Simulation summary

PET-OMAD-S (machine-learned potential) run on tantalum niobium nitride TaNb2N3 in Pmn21, (001) plane strained biaxially by -1.6% finished: volume = 10.4 Å^3/atom
DFT (PBEsol) run on In3Al3PAs5 in Cm finished: volume = 24.9 Å^3/atom
HSE06 hybrid DFT run on barium titanium oxide BaTiO3 in C2221 finished: calculated E_g = 3.62 eV [observed: BaTiO3 (P4mm): band gap = 3.3 eV (n-type)]
DFT (PBE) run on calcium copper ruthenium oxide CaCu3Ru4O12 in Im-3 finished: enthalpy of formation = -1.09 eV atom⁻¹
PET-OMAD-S (machine-learned potential) run on HfSiC2 in P63mc finished: bulk modulus K = 165 GPa
PBE+U run on potassium rubidium vanadium fluoride KRbVF6 in F-43m finished: total magnetic moment per atom = 0.11 μB/atom
Stillinger-Weber (force field) run on cadmium mercury telluride Cd5HgTe6 in P3m1 finished: frequency of the lowest Γ-point optical mode (negative values denote imaginary frequencies) = 23.29 1/cm
r2SCAN meta-GGA run on β-Ge3N4 in P63/m (remark: doubtful: it includes the strain energy of another functional's geometry) finished: enthalpy of formation = -0.20 eV atom⁻¹ [observed: Ge3N4 (phase not stated): formation enthalpy = -67 kJ/mol (298 K)]